Simulation summary

diiridium trisulfide (Ir2S3) in Pbcn, vacancy on the S sublattice, Wyckoff position 4c at (0, 0.55, 0.25) | HSE06 hybrid DFT | E(1-/0) - E_VBM 1.25 eV | E_CBM - E(1-/0) 0.53 eV | E(2-/1-) - E_VBM 1.41 eV | E_CBM - E(2-/1-) 0.37 eV
InAlSb2 in I-42d, interstitial Al | r2SCAN+rVV10 with HSE06 band edges | E(1-/1+) - E_VBM 1.13 eV | E_CBM - E(1-/1+) 0.20 eV
TiS2 in R-3m, interstitial S | DD-RSH-CAM | E(0/2+) - E_VBM 0.42 eV | E_CBM - E(0/2+) 0.32 eV
thorium nitride fluoride (ThNF) in R-3m, O dopant on a F site | r2SCAN with HSE06 band edges | E(1-/0) - E_VBM 0.04 eV | E_CBM - E(1-/0) 3.24 eV
Sr2Bi2O7 in Imma, Bi on the Sr site, position 4a, x/a = 0, y/b = 0, z/c = 0 | r2SCAN with HSE06 band edges | E(0/1+) - E_VBM 1.66 eV
ordered ZrSe0.5S1.5 in C2/m, Se self-interstitial | HSE06 hybrid DFT (remark: further charges may be stable) | E(2-/0) - E_VBM 1.18 eV | E_CBM - E(2-/0) 0.16 eV
Cu2GeS3 in Imm2, Ge on S's site, site 2b at 0 0.5 0.26 | HSE06 hybrid DFT (remark: further charges may be stable) | E(1-/0) - E_VBM 0.59 eV | E_CBM - E(1-/0) 0.06 eV
boron subarsenide (B6As), Se dopant on an As site | HSE06 hybrid DFT (remark: further charges may be stable) | E(0/1+) - E_VBM 2.34 eV | E_CBM - E(0/1+) 1.07 eV
Y4N2S3 in Pnnm, Cl dopant on a S site, at (x, y, z) = (0.3, 0.8, 0), Wyckoff 4g | r2SCAN with HSE06 band edges (remark: further charges may be stable) | E(0/1+) - E_VBM 2.08 eV
Bi2TeS2 in R3m, Pb dopant on a Bi site, position 3a, x/a = 0, y/b = 0, z/c = 0.21 | HSE06 hybrid DFT | E(1-/3+) - E_VBM 0.24 eV | E_CBM - E(1-/3+) 0.91 eV
B-ditantalum pentoxide, Cr interstitial | r2SCAN with HSE06 band edges | E(0/1+) - E_VBM 4.29 eV | E_CBM - E(0/1+) 0.40 eV
La3Au3Bi4 in I-43d, O dopant on a Bi site | HSE06 hybrid DFT | E(0/1+) - E_VBM 0.37 eV | E_CBM - E(0/1+) 0.40 eV | E(1-/0) - E_VBM 0.51 eV | E_CBM - E(1-/0) 0.27 eV | E(2-/1-) - E_VBM 0.62 eV | E_CBM - E(2-/1-) 0.16 eV
BiInSe3 in R3m, Sn dopant on a Bi site | HSE06 hybrid DFT | E(1-/1+) - E_VBM 0.58 eV | E_CBM - E(1-/1+) 0.64 eV
wolframite-type gallium orthotantalate, W dopant on a Ta site | r2SCAN with HSE06 band edges | E(0/1+) - E_VBM 3.97 eV | E_CBM - E(0/1+) 1.17 eV | E(1-/0) - E_VBM 4.43 eV | E_CBM - E(1-/0) 0.72 eV | E(2-/1-) - E_VBM 4.65 eV | E_CBM - E(2-/1-) 0.49 eV
K3P6N11 in P4132, interstitial Cu | r2SCAN with HSE06 band edges | E(1-/1+) - E_VBM 3.69 eV | E_CBM - E(1-/1+) 1.71 eV
La3Cu3Sb4 in I-43d, interstitial Sb | HSE06 hybrid DFT (remark: further charges may be stable) | E(1+/3+) - E_VBM 0.03 eV | E_CBM - E(1+/3+) 0.50 eV | E(0/1+) - E_VBM 0.54 eV | E_CBM - E(0/1+) 0.00 eV